Calculated properties

Formula & Symmetry & Method & Calculated density [g/cc] & Decomposition energy (negative if stable) [meV atom⁻¹] & Cohesion energy [eV atom⁻¹] \\
\hline
Cs₂PdF₄ & No. 12 & r2SCAN+rVV10 & 4.87 & 2 & 3.77 \\